Computed values

Calculations on Ru₃RhAl₄ (Cmmm) with DFT-LDA yield a formation energy of -0.8 eV per atom.

With DFT (PBEsol), we obtain for IrCo₂Ga₃ (P4/mmm) a density of states within about 0.4 eV of the Fermi level of 0.467 states/eV per atom, a spin polarisation near the Fermi level of 9.06 %, a highest zone-centre vibration of the computed cell of 270.9 cm⁻¹ and a largest spin moment on one atom of 0.295 μB.

With HSEsol+SOC, we obtain for PdIn (P63/mmc) (remark: doubtful) a mean Fermi velocity of 9.744 10⁵ m/s.

Calculations on SrPd2Sn2 (C2/m) with MACE-MPA-0 (machine-learned potential) yield a lowest optical phonon at the zone centre (negative if imaginary) of 65.13 cm⁻¹.